DFT results

With DD-r²SCAN, we obtain for Fe on Si's site in 4H-SiC in P63mc (on the hexagonal site of Si, net spin 3 μB at charge +1 and 4 μB at charge 0) (remark: the spin is unsure; such values missed their lab check) a PL band width W(0 K) for electron capture by the +1 state of 0.37 eV.